Computed values

At the DFT-r2SCAN level, Ba₃Ge₄Te [#140] shows a mass per unit volume of 5.09 g/cm³, a ΔE vs. competing phases of 34 meV/atom and an E_coh of 3.96 eV atom⁻¹. At the DFT-r2SCAN level, lanthanum tantalum oxynitride [#74] shows a mean atomic volume of 13.2 A^3/atom. At the DFT-r2SCAN level, CuSiB₆ [#64] shows a mass per unit volume of 3.65 g/cm³, a ΔE vs. competing phases of 55 meV/atom and an E_coh of 5.69 eV atom⁻¹. According to DFT-r2SCAN, intermetallic Rh₂Cd₅ [#55] has a mass per unit volume of 9.65 g/cm³, a ΔE vs. competing phases of -22 meV/atom, an E_coh of 2.52 eV atom⁻¹ and a density of states at the Fermi level of 0.40 per eV per atom. According to DFT-r2SCAN, lithium beryllium aluminum sulfide (LiBe₃AlS₅) [#4] has a mass per unit volume of 2.25 g/cm³, a ΔE vs. competing phases of 44 meV/atom and an E_coh of 4.41 eV atom⁻¹. At the DFT-HSE06 level, β-germanium nitride shows a calculated energy band gap of 3.70 eV. According to DFT-r2SCAN, pyrite-type PtP2 [Pa-3] has a mass per unit volume of 9.10 g/cm³, a ΔE vs. competing phases of -352 meV/atom and an E_coh of 4.94 eV atom⁻¹. In the lab, it shows a density of 9.01 g/cm³ (298 K). According to DFT-HSE06, CsAgAu2S2 [C2/m] has a calculated minimum direct band gap of 2.45 eV. At the DFT-r2SCAN level, beryllium palladium oxide (Be₄PdO₅) [#131] shows a mass per unit volume of 4.69 g/cm³, a ΔE vs. competing phases of 63 meV/atom and an E_coh of 5.79 eV atom⁻¹. According to DFT-r2SCAN, BeNa₂SiSe₄ [#121] has a total magnetic moment per atom of 0.00 Bohr magnetons per atom. According to DFT-PBEsol, ScI2 [P-3m1] has a total magnetic moment per atom of 0.00 Bohr magnetons per atom. At the r2SCAN+rVV10 level, InTe [C2/m] shows a DOS effective mass of electrons mde of 0.26 m_0, a smallest principal value of the conduction-band effective mass tensor of 0.23 m_0, a heaviest principal electron mass of 0.37 m_0, a vertical energy gap from the conduction band edge to the next band up of 0.82 eV, a density of states effective mass of holes mdh of 1.46 m_0 and a smallest principal effective mass of holes of 0.66 m_0. Measurements on InTe (tetragonal, I4/mcm) find an electron mass of 0.09 m_e and a hole mass of 0.26 m_e. At the Boltzmann equation in PET-MAD, on a structure that the potential relaxed and DFT didn't level, ordered Na₀.₅Li₀.₅CdSb [#156] (temperature: 300) shows a relative coherence contribution to the lattice thermal conductivity at 300 K (BTE, machine-learned potential) of 14 %, a proportion of heat-carrying phonon scattering due to 4-phonon interactions at 300 K (Peierls-Boltzmann equation, machine-learning force field) of 11 % and a Λ50 at 300 K (phonon BTE, MLIP) of 22.7 nm. At the r2SCAN+D4 level, La₂SiO₄I₂ [#14] shows a mean atomic volume of 22.6 A^3/atom. According to DFT-HSE06, strontium chloride [#129] has a total magnetic moment per atom of 0.00 Bohr magnetons per atom. At the r2SCAN+rVV10 level, palladium selenide (Pd₃Se) [#121] shows a mean atomic volume of 15.7 A^3/atom.